Simulation summary

CrNZr2 (space group No. 166) by LDA (remark: doubtful: it relaxed to a cell whose proportions differ from the given one's by over 8%) → magnetization M 0.17 μ_B/atom
Mn5Ge (space group P-3m1) by r2SCAN+SOC → magnetization M 3.08 μ_B/atom
Co5MoTi4 (space group No. 123) by PBEsol → magnetization M 0.05 μ_B/atom
Cl6Cs2Pu (space group No. 164) by PBEsol+U → magnetization M 0.44 μ_B/atom
Co2AlSi (space group Immm) by TM → magnetization M 0.29 μ_B/atom
AuRh (space group No. 123) by LDA → magnetization M 0.00 μ_B/atom
Ti4CrC4 (space group I4/m) by SCAN → magnetization M 0.30 μ_B/atom
Ni2Pt3 (space group No. 12) by r2SCAN → magnetization M 0.59 μ_B/atom